Computed values

Within MACE-MPA-0 (machine-learned potential), Al₄CdMnO₈ in No. 216 is found to have a bulk modulus B of 175 GPa.

Within HSE06 hybrid DFT, the point defect Sn(Si) in Mn5Si3-type Zr₅Si₃ in No. 193 (substitution level 1/12) is found to have a substitutional energy of 0.99 eV.

Within MS-PBEl, the (111) surface of L12 TiAl3 in Pm-3m (4.6 Å film) is found to have an electron work function of 4.25 eV.

Within DFT (PBEsol), the point defect Sn(Ge) (site 1 of 2) in La₈Ge₅Bi in No. 82 (substitution level 1/10) is found to have a mean density of states in a window of roughly ±0.4 eV centred on E_F of 0.660 states/eV per atom.

Within r2SCAN meta-GGA, SnCu₂MgSe₄ in No. 111 is found to have a lattice parameter a of 5.796 Å and a lattice parameter c of 5.714 Å.

Within HSE06 hybrid DFT, the point defect Ag(Ni) in Al₄CuNi₂Co in No. 166 (substitution level 1/8) is found to have a substitutional energy of 2.06 eV.

Within DFT (PBEsol), ordered Co₂VSi₁.₅Ge₀.₅ in No. 38 (remark: doubtful) is found to have a formation energy of -0.31 eV atom⁻¹.

Within r²SCAN+rVV10, the neutral point defect V(Hg) in SnHgSrBa in No. 216 (32-atom cell, μ_i = μ_i(pure element)) is found to have an energy of formation of 0.75 eV.